First-principles data

1. V5Pd (space group Cmmm), at p = 1.5 GPa: GGA-PBEsol (remark: without LO-TO splitting) top optical phonon 294 cm-1
2. Ni2Cl5F3 (space group Cm): r²SCAN (remark: not the ground state; doubtful; without LO-TO splitting) top optical phonon 590 cm-1
3. In6AsSb5 (space group P3m1): GGA-PBEsol (remark: without LO-TO splitting) top optical phonon 203 cm-1
4. Tl4Pt2S2TeSe (space group Cm), on the lattice of Cs4Pt2S2TeSe: r²SCAN (remark: without LO-TO splitting) top optical phonon 286 cm-1
5. C2BiO3 (space group C2/m), (100) plane strained biaxially by -1.6%: rVV10 (remark: without LO-TO splitting) top optical phonon 1746 cm-1
6. Nb8Hf (space group I4/mmm), lattice parameters set to Nb8V values: r²SCAN (remark: without LO-TO splitting) top optical phonon 229 cm-1
7. RhPt2Mg3 (space group P4/mmm): GGA-PBEsol (remark: without LO-TO splitting) top optical phonon 338 cm-1
8. Cs2SeI4 (space group I4/mmm), -1.2% biaxial strain in the (001) plane: HSE (remark: without LO-TO splitting) top optical phonon 139 cm-1
9. HfW2O8 (space group P-3m1): rVV10 (remark: doubtful: it relaxed to a cell whose proportions differ from the given one's by over 8%; without LO-TO splitting) top optical phonon 1010 cm-1
10. CaLaRhPt (space group Amm2): MACE-MPA-0 (machine-learned potential) (remark: without LO-TO splitting) top optical phonon 174 cm-1
11. Nb6Cr (space group C2/m), [100] axis strained by +1%, remaining dimensions unchanged: SevenNet-l3i5 (machine-learned potential) (remark: without LO-TO splitting) top optical phonon 225 cm-1
12. W2Ge3 (space group I4/mmm): PET-OMat-S (machine-learned potential) (remark: without LO-TO splitting) top optical phonon 211 cm-1
13. BaAuInGa2 (space group Imm2): MACE-MPA-0 (machine-learned potential) (remark: without LO-TO splitting) top optical phonon 150 cm-1
14. MoMn2O6 (space group P-31m): r²SCAN (remark: without LO-TO splitting) top optical phonon 560 cm-1
15. YScAu4 (space group C2/m): GGA-PBEsol (remark: without LO-TO splitting) top optical phonon 237 cm-1
16. TiWS2Te2 (space group P-6m2), uniaxial strain ∥ [11-20]: +2%: rVV10 (remark: without LO-TO splitting) top optical phonon 340 cm-1